Calculated properties

Q: What does LAK ΔSCF on r²SCAN geometries give for the metal atom (of those within 4 Å) whose 1s level changes most at an O vacancy (charge +2) in amorphous In-Ga-Zn oxide (In:Ga:Zn = 3:2:1) (remark: not checked against measurements; a learned potential made the glass; without the cell's charged background, about 0.2 eV higher per unit of positive charge; some sites aren't minima in HSE06; some sites include a lasting rearrangement of the glass)?
A: The site-averaged In 3d CLS (18 In sites, site BE minus mean In BE in the defect-free film) is 0.44 eV, the ΔEB(In 3d) relative to the In average in the defect-free film (minimum of 18 In sites) is 0.16 eV and the maximum ΔEB(In 3d) over 18 In-occupied sites, referenced to the mean for In in the defect-free film is 0.79 eV.

Q: What does LAK ΔSCF on r²SCAN geometries give for an In atom (neighbours O at 2.07, 2.22, 2.24 and 2.29 Å; H at 1.78 Å; nearest metal In at 3.29 Å; 1.78 Å from the defect) at an O vacancy holding two H (charge +2; as one H on metal and a hydroxyl; the missing O was bonded to 3 In and 1 Zn; nearest metals In at 2.0 Å, Zn at 2.3 Å, In at 2.4 Å, In at 2.8 Å and Zn at 2.8 Å) in amorphous phase of In-Ga-Zn-O with 2:1:3 cation stoichiometry (remark: not checked against measurements; a learned potential made the glass; without the cell's charged background, about 0.2 eV higher per unit of positive charge)?
A: The In 3d core-level binding energy shift relative to the In average in the defect-free film is 0.41 eV.

Q: What does LAK ΔSCF on r²SCAN geometries give for an In atom (with a share of the trapped electrons; neighbours O at 2.13, 2.16, 2.22 and 2.23 Å; nearest metal Ga at 2.68 Å; 1.6 Å from the defect) at an O vacancy (charge 0; the missing O was bonded to 2 In and 1 Ga; nearest metals In at 1.6 Å, Ga at 1.6 Å, In at 2.3 Å, In at 3.2 Å and Ga at 3.5 Å) in amorphous In-Ga-O with In:Ga = 3:1 (remark: not checked against measurements; a learned potential made the glass)?
A: The In 3d core-level binding energy shift relative to the In average in the defect-free film is 0.17 eV.

Task: estimate the LAK ΔSCF on r²SCAN geometries result for an In atom (with a share of the trapped electrons; neighbours O at 2.18, 2.23, 2.24, 2.29 and 2.47 Å; nearest metal In at 2.87 Å; 3.51 Å from the defect) at interstitial H (charge -1; as a hydroxyl; nearest metals Ga at 2.4 Å, In at 2.5 Å, In at 2.7 Å, In at 2.7 Å and In at 2.8 Å) in amorphous In-Ga oxide (In:Ga = 2:1) (remark: not checked against measurements; a learned potential made the glass; metals trap two of the electrons, and in HSE06 such forms are almost never as stable as charge +1; without the cell's charged background, about 0.2 eV higher per unit of positive charge).
Answer: In 3d core-level binding energy shift relative to the In average in the defect-free film -0.19 eV